First-principles data

| crystal | space group | case | method | remark | result | measured |
|---|---|---|---|---|---|---|
| trigonal TaMoN2 | P3m1 | neutral missing Mo atom (v_Mo) (site 1 of 2), 32-atom supercell, referenced to the pure elements | PBEsol | doubtful: it includes the strain energy of another functional's geometry | formation energy 2.43 eV | - |
| monoclinic MgZn3O4 | Pm | Cu atom occupying a Zn lattice site (Cu_Zn) (site 2 of 6), 1 in every 12 substituted | PBEsol | - | a-axis lattice constant 5.558 Å; lattice constant b 3.228 Å; lattice parameter c 10.71 Å; ⟨dNN⟩ (dopant site, 4-fold coordination) 1.980 Å; volume change per atom -0.207 % | - |
| tistarite (titanium(III) oxide) | - | - | RPBE | doubtful: it includes the strain energy of another functional's geometry | formation energy -2.70 eV atom⁻¹ | formation enthalpy -1520.9 kJ/mol (β, 298 K) |
| NiAs-type NiBi | P63/mmc | (10-10) surface, 7.2 Å film | MACE-MPA-0 (machine-learned potential) | - | surface energy 0.67 J/m2 | - |
| spinel MgIn2O4 | Fd-3m | neutral H interstitial, 28-atom cell | HSE06 | doubtful | total spin moment ms of the cell 0.500 Bohr magnetons; highest spin magnetic moment among all atomic sites 0.063 Bohr magnetons | - |
| η-Hf3N2 | R-3m | neutral interstitial C (C_i), 35-atom simulation cell | PBE | - | largest displacement magnitude among host-lattice atoms 0.093 Å | - |
| Au2Ag | P-3m1 | (0001) surface, 7.0 Å film | r2SCAN | doubtful | electron work function 5.02 eV | - |
| RuSi2 | Fm-3m | - | BLYP | - | density of states within about 0.4 eV of the Fermi energy 0.639 states/eV per atom | - |
| BiSb3O4Br4 | - | two-dimensional crystal | LDA | doubtful | electron affinity 5.21 eV | - |
| Bi5SbTe6 | P3m1 | neutral Te vacancy (site 2 of 6), 36-atom cell, from the pure elements | PBEsol+D3(BJ) | doubtful: it includes the strain energy of another functional's geometry | formation energy 1.94 eV | - |
| tetragonal Na2Li2BaSr3H12 | P-4m2 | - | PBE | - | effective mass of electrons 0.40 m0 | - |
| Nb2CO | P-62m | Hf substituting for Nb (next to 3 C and 3 O), 16.7% Hf | r2SCAN | - | density of states within about 0.4 eV of the Fermi energy 0.121 states/eV per atom | - |
| trigonal InGaTe2 | P3m1 | Br atom occupying a Te lattice site (Br_Te) (site 5 of 6), dopant: Br, 5.56% | r2SCAN+D3(BJ) | - | a-axis lattice constant 4.177 Å; lattice parameter c 26.07 Å; ⟨dNN⟩ (dopant site, 3-fold coordination) 2.856 Å; volume change per atom -0.753 % | - |
| monoclinic Sc3InN4 | C2/m | Ga atom occupying an In lattice site (Ga_In), 1 in every 4 substituted | SCAN | - | calculated maximum gap around the Fermi energy 1.005 eV; calculated HOMO-LUMO gap 1.005 eV | - |
| orthorhombic MoVS4 | Pmma | two-dimensional crystal, 2 layers thick | LDA | - | electron work function 6.12 eV | - |
| orthorhombic In4GaP2As3 | Imm2 | - | LAK | - | hole effective mass (harmonic mean over directions) 0.172 m0 | - |